| crystal | system | method | remark | fragmentation energy at 0 K [eV] |
|---|---|---|---|---|
| gas-phase dissociation IrMeF⁺ (rearranged) → IrF⁺ + CH3 | - | ωB97M-V//ωB97X-D3(BJ) | not checked against measurements | 3.38 |
| the gas-phase dissociation CF3CN⁻ → CF3 + CN⁻ | parent molecule: trifluoroacetonitrile | ωB97M-V//ωB97X-D3(BJ) | not checked against measurements | 1.02 |
| the gas-phase dissociation GeH2(SiH3)⁺ → GeH(SiH3) + H⁺ | - | ωB97M-V//ωB97X-D3(BJ) | not checked against measurements | 8.53 |
| formation of the F⁺ fragment ion from gaseous FeF(CO)⁺ by neutral loss of Fe(CO) | - | ωB97M-V//ωB97X-D3(BJ) | not checked against measurements; a ground state's spin is unsure | 15.43 |
| gas-phase dissociation ZrEtCl⁺ → ZrCl⁺ + C2H5 | - | ωB97M-V//ωB97X-D3(BJ) | not checked against measurements | 3.21 |
| gas-phase dissociation AlMe2(OEt)⁺ → AlMe2⁺ + OEt | - | ωB97M-V//ωB97X-D3(BJ) | not checked against measurements; a structure keeps a stray imaginary mode | 2.02 |
| gas-phase dissociation Si(NEtMe)(OMe)2⁻ → Si(OMe)2 + NEtMe⁻ | - | ωB97M-V//ωB97X-D3(BJ) | not checked against measurements | 2.58 |
| removal of one neutral OH fragment from the free PdO(OH)⁻ ion to leave PdO⁻ | - | ωB97M-V//ωB97X-D3(BJ) | not checked against measurements | 3.83 |
| the gas-phase dissociation GaH(OtBu)⁺ → Ga(OtBu)⁺ + H | - | ωB97M-V//ωB97X-D3(BJ) | not checked against measurements | 3.10 |
| the gas-phase dissociation RhCl(CO)2⁻ → Rh(CO)2 + Cl⁻ | - | ωB97M-V//ωB97X-D3(BJ) | not checked against measurements | 2.26 |
| the gas-phase dissociation RuCl3⁺ → RuCl2⁺ + Cl | - | ωB97M-V//ωB97X-D3(BJ) | not checked against measurements | 2.37 |
| gas-phase dissociation SnCl3(OtBu)⁺ → SnCl3⁺ + OtBu | - | ωB97M-V//ωB97X-D3(BJ) | not checked against measurements; the ion is at best metastable | 2.37 |
| the gas-phase dissociation TaH2F2⁻ → TaH2F + F⁻ | - | ωB97M-V//ωB97X-D3(BJ) | not checked against measurements; a ground state's spin is unsure | 4.03 |
| splitting of GaH(NH2)2⁺ in vacuum into neutral GaH(NH2) and the NH2 cation | - | ωB97M-V//ωB97X-D3(BJ) | not checked against measurements | 6.06 |
| gas-phase dissociation Ga(EtCp)Me2⁻ → Ga(EtCp)Me + CH3⁻ | - | ωB97M-V//ωB97X-D3(BJ) | not checked against measurements | 3.20 |
| gas-phase dissociation iBu⁺ (rearranged) → CH3CH(CH)CH3⁺ (rearranged) + H | parent molecule: isobutyl radical | ωB97M-V//ωB97X-D3(BJ) | not checked against measurements | 3.76 |